Computed values

r2SCAN+U predicts that Na3Ti2VO6 in P-1 has a hole mass (at 4° from [01−1]) of 33 m_e. r²SCAN gives Sn3SbF9 in Pbcm a hole mass (along c) of 0.92 m_e, a hole mass (along a) of 2.3 m_e and a hole mass (along b) of 3.2 m_e. r²SCAN gives BaCa2ZnO4 in Cmcm a hole mass (along a) of 2.6 m_e, a hole mass (along c) of 2.7 m_e and a hole mass (along b) of 4.2 m_e. r²SCAN gives Li4BeH6 in Cc a hole mass (along b) of 1.2 m_e, a hole mass (at 6° from a) of 2.2 m_e and a hole mass (at 6° from the normal to the ab plane) of 5.3 m_e. r2SCAN+U predicts that MnSO4 in C2/c has a hole mass (at 13° from [10−1]) of 3.4 m_e and a hole mass (at 10° from [101]) of 6.6 m_e. r2SCAN+rVV10 predicts that AcNpN2I in P21/m has a hole mass (along b) of 1.8 m_e and a hole mass (along c) of 16 m_e. r2SCAN+U+rVV10 predicts that Sr2MnCl6 in P21/c has a hole mass (at 9° from the normal to the ab plane) of 12 m_e. r²SCAN predicts that CsKNi(CN)4 in C2/c has a hole mass (at 12° from the normal to the bc plane) of 4.6 m_e.